HoMn2 (Fd-3m) | DFT-r2SCAN | shear modulus G: 47.0 GPa | Young modulus: 111 GPa | Poisson's ratio: 0.18 | crystal density: 7.74 g cm⁻³ | incompressibility K: 57.4 GPa | universal anisotropy index (5G_V/GR + KV/KR − 6): 0.03
Pd3Pt3Cu2 (Pmmm) | DFT-r2SCAN | shear modulus G: 63.5 GPa | Young modulus: 173 GPa | Poisson's ratio: 0.36 | crystal density: 15 g cm⁻³ | incompressibility K: 211 GPa | universal anisotropy index (5G_V/GR + KV/KR − 6): 0.87
Mg2Co3Cu (R-3m) | DFT-r2SCAN | shear modulus G: 59.4 GPa | Young modulus: 151 GPa | Poisson's ratio: 0.27 | crystal density: 5.94 g cm⁻³ | incompressibility K: 111 GPa | universal anisotropy index (5G_V/GR + KV/KR − 6): 0.18
KBiF6 (P42/mcm) | DFT-r2SCAN | shear modulus G: 2.7 GPa | Young modulus: 7.7 GPa | Poisson's ratio: 0.44 | crystal density: 4.28 g cm⁻³ | incompressibility K: 20.5 GPa | universal anisotropy index (5G_V/GR + KV/KR − 6): 13
SrTiNiAs2 (I-4m2) | DFT-r2SCAN | shear modulus G: 30.3 GPa | Young modulus: 79.6 GPa | Poisson's ratio: 0.31 | crystal density: 5.62 g cm⁻³ | incompressibility K: 70.1 GPa | universal anisotropy index (5G_V/GR + KV/KR − 6): 0.41
RuBi4 (P4/nbm) | r²SCAN+rVV10 | shear modulus G: 25.9 GPa | Young modulus: 69.1 GPa | Poisson's ratio: 0.33 | crystal density: 11.7 g cm⁻³ | incompressibility K: 66.8 GPa | universal anisotropy index (5G_V/GR + KV/KR − 6): 2.3
Zr3InN (P4/mbm) | DFT-r2SCAN | shear modulus G: 53.4 GPa | Young modulus: 143 GPa | Poisson's ratio: 0.34 | crystal density: 7.28 g cm⁻³ | incompressibility K: 144 GPa | universal anisotropy index (5G_V/GR + KV/KR − 6): 0.68
C8H8ClCuN2 (P-1) | r²SCAN+rVV10 | shear modulus G: 4.0 GPa | Young modulus: 10.9 GPa | Poisson's ratio: 0.37 | crystal density: 1.82 g cm⁻³ | incompressibility K: 12.5 GPa | universal anisotropy index (5G_V/GR + KV/KR − 6): 11